{"compound": "Zn2Sb2O7", "space_group": "C2/m, no. 12", "system": "uniaxial strain ∥ [001]: -1.2%", "method": "hybrid DFT (HSE06)", "calculated energy band gap [eV]": 3.4}
{"compound": "Cr2B", "space_group": "Fddd, no. 70", "system": "uniaxial ε_[100] = +4.5%, ε⊥ = 0", "method": "r²SCAN+rVV10", "remark": "doubtful: the average over energy may be far from the value at the Fermi level itself, and can even change the other way", "electronic DOS in a window of about ±0.4 eV centered on the Fermi energy [states/eV per atom]": 0.779}
{"compound": "CaCdPH", "space_group": "P63mc, no. 186", "system": "under biaxial strain of -2% in the (0001) plane", "method": "DFT (PBEsol)", "atomic volume [A^3/atom]": 18}
{"compound": "La6TiNbBi10", "space_group": "P-31m, no. 162", "system": "under biaxial strain of +1% in the (0001) plane", "method": "DFT (r2SCAN)", "lattice parameter a [Å]": 9.934, "cell parameter along the c axis [Å]": 6.398, "ρ_calc [g/cm3]": 9.305, "average nearest-neighbor distance ⟨dNN⟩ [Å]": 3.135, "shortest bond length from Bi to its first coordination sphere [Å]": 2.967, "distance from Bi to its farthest first-shell neighbor [Å]": 3.670}
{"compound": "TaNbNi2Si2", "space_group": "Pmn21", "system": "at 12 GPa", "method": "HISS", "calculated energy band gap [eV]": 0.0}
{"compound": "LaAg5S4", "space_group": "C2/m, no. 12", "method": "r²SCAN-L", "remark": "doubtful", "harmonic mean of the directional hole effective masses [mₑ]": 0.926}
{"compound": "Au2InSb", "space_group": "Pm, no. 6", "method": "DFT (r2SCAN)", "electronic DOS in a window of about ±0.4 eV centered on the Fermi energy [states/eV per atom]": 0.388}
{"compound": "TiNbW2C3", "space_group": "Cm, no. 8", "method": "DFT (PBEsol)", "ΔEf [eV/atom]": -0.5}
{"compound": "Ru7Al2", "space_group": "P-3m1, no. 164", "system": "at the lattice parameters of Fe7Al2", "method": "BEEF-vdW", "net magnetic moment μ [Bohr magnetons per atom]": 0.1}
{"compound": "Rb5AgO2Te", "space_group": "P4/mmm", "system": "on the lattice of Cs5AgO2Te", "method": "DFT (PBEsol)", "bulk elastic modulus [GPa]": 11}
{"compound": "Cd5ZnS2Te4", "space_group": "P3m1, no. 156", "method": "PET-MAD-S 1.6 (machine-learned potential)", "bulk elastic modulus [GPa]": 44}
{"compound": "Cd5Mg2Te7", "space_group": "R3m, no. 160", "method": "hybrid DFT (HSE06)", "ΔEf [eV/atom]": -0.7}
{"compound": "B6PBi3Sb2", "space_group": "P3m1, no. 156", "method": "hybrid DFT (HSE06)", "calculated direct band gap [eV]": 0.582}
{"compound": "BaPdGa6", "space_group": "P4/mmm, no. 123", "system": "under biaxial strain of +1% in the (001) plane", "method": "DFT (r2SCAN)", "remark": "doubtful", "electronic DOS in a window of about ±0.2 eV centered on the Fermi energy [states/eV per atom]": 0.340}
{"compound": "Nb2MoGe2", "space_group": "P4/mbm, no. 127", "method": "hybrid DFT (HSE06)", "atomic volume [A^3/atom]": 16}
{"compound": "orthorhombic CrB", "system": "strained +4.5% in shear between [001] and [100]", "method": "hybrid DFT (HSE06)", "electronic DOS in a window of about ±0.2 eV centered on the Fermi energy [states/eV per atom]": 0.416, "average Fermi velocity [10⁵ m/s]": 4.876, "strain-induced change in total energy [meV per atom]": 16.21, "shear component of the stress tensor [GPa]": 14.33}